Calculated properties

formula  space group  method  result
gallium tantalate (GaTaO₄)  P1  revPBE0  theoretical minimum direct band gap 5.350 eV
CaMgTl2Al  I-4m2  HSE06  near-Fermi-level density of states (DOS, window half-width ≈ 0.2 eV) 0.209 states/eV per atom